Simulation summary

Within r²SCAN, MnFe2CoP2 (Pmc21, orthorhombic) is found to have a volume of 11.2 Å³ per atom.

Within r²SCAN, CaCuIn3 (I4mm, tetragonal) is found to have a volume of 23.7 Å³ per atom.

Within r²SCAN+rVV10, K2Y2US6 (C2/m, monoclinic) is found to have a volume of 28.0 Å³ per atom.

Within r²SCAN+rVV10, C18H14N4 (P-1, triclinic) is found to have a volume of 9.0 Å³ per atom.

Within r²SCAN, MgAl (Pmma, orthorhombic) is found to have a volume of 18.8 Å³ per atom.

Fe3Ir3Si2 (R3m) was studied in r²SCAN, where its volume equals 12.8 Å³ per atom.

Sr2IrPt3Sn4 (P-4m2) was studied in r²SCAN, where its volume equals 22.8 Å³ per atom.

LiAcTeO5 (C2/c) was studied in r²SCAN, where its volume equals 13.3 Å³ per atom.

Within r²SCAN, SrLa3In2 (Pmm2, orthorhombic) is found to have a volume of 34.0 Å³ per atom.

Cu2NiSe2 (Ibam) was studied in r²SCAN, where its volume equals 15.3 Å³ per atom.

FeCoIr6 (P4/mmm) was studied in r²SCAN, where its volume equals 13.7 Å³ per atom.

ordered Rb0.5Na0.5Br (R-3m, rhombohedral) was studied in r²SCAN+rVV10, where its volume equals 32.3 Å³ per atom.

La3Zn4Al2 (C2/m) was studied in r²SCAN, where its volume equals 23.6 Å³ per atom.

Within r²SCAN, Ca2[B3O4(OH)4]Cl (P21/c) is found to have a volume of 10.0 Å³ per atom.

KCdPuBr6 (P-31c, trigonal) was studied in r²SCAN+rVV10, where its volume equals 35.1 Å³ per atom.

IrPd5Zn6 (Cmmm, orthorhombic) was studied in r²SCAN, where its volume equals 13.8 Å³ per atom.

Within r²SCAN, KCrUO6(NO3) (P21/c) is found to have a volume of 16.3 Å³ per atom.

Within r²SCAN+U, CaAg3Ni4O12 (Im-3) is found to have a volume of 9.9 Å³ per atom.

YbY2RhPd2Pb3 (Amm2, orthorhombic) was studied in r²SCAN, where its volume equals 22.3 Å³ per atom.

Within r²SCAN+rVV10, TeS7Br2 (Pnma, orthorhombic) is found to have a volume of 27.9 Å³ per atom.

MoPdP2 (P63/mmc, hexagonal) was studied in r²SCAN, where its volume equals 15.1 Å³ per atom.

RbBaCrCl6 (P-31c, trigonal) was studied in r²SCAN+U+rVV10, where its volume equals 30.9 Å³ per atom.

SrAu4Zn2 (I4/mmm, tetragonal) was studied in r²SCAN, where its volume equals 19.1 Å³ per atom.

Within r²SCAN, Mg2TiIr5Si2 (P4/mbm, tetragonal) is found to have a volume of 14.9 Å³ per atom.

Within r²SCAN, ScRuPdIn (F-43m, cubic) is found to have a volume of 16.7 Å³ per atom.

LaRhAl11 (C2/m, monoclinic) was studied in r²SCAN, where its volume equals 17.1 Å³ per atom.

Cs2PbBr2F2 (I4/mmm, tetragonal) was studied in r²SCAN+rVV10, where its volume equals 30.5 Å³ per atom.

Mg8PtSn2 (Immm) was studied in r²SCAN, where its volume equals 21.4 Å³ per atom.

Fr2Co3S4 (Ibam, orthorhombic) was studied in r²SCAN+rVV10, where its volume equals 24.7 Å³ per atom.

GaTa4Te4S4 (F-43m) was studied in r²SCAN+rVV10, where its volume equals 24.4 Å³ per atom.

CuAu3Zn6 (P21/m, monoclinic) was studied in r²SCAN, where its volume equals 14.7 Å³ per atom.

Within r²SCAN, Sc3Ru2Pt (P-3m1) is found to have a volume of 16.6 Å³ per atom.